DFT results

According to rev-vdW-DF2, MoH2Cp2 adsorbed on Mo(110) precovered with 4.6 H per nm² (1.75 nm² cell) has a minimum Mo(ads)-Mo(surf) bond distance of 2.69 angstrom, a shortest C-Mo distance (adsorbate C, surface Mo) of 2.18 angstrom, a shortest H-Mo distance (adsorbate H, surface Mo) of 1.91 angstrom, a maximum C-C bond length within the adsorbate of 1.50 angstrom, a maximum Mo-C bond length within the adsorbate of 2.41 angstrom and a maximum Mo-H bond length within the adsorbate of 2.08 angstrom.